Task: estimate the ωB97X-D3(BJ) result for an intermediate of the gas-phase ligand exchange MnCp2 + AlCl3 → MnCpCl + AlCpCl2 (sextet, with both the old and the new bonds).
Answer: d(Mn–Cl) of the additional bond between the reactants 2.61 Å, bond order (Mayer) of the additional Mn···Cl bonding interaction between the reactants 0.37, net charge of the first reactant fragment from Hirshfeld population analysis 0.11 e and summed atomic spin populations Σρ_spin of the reactant 1 fragment 4.84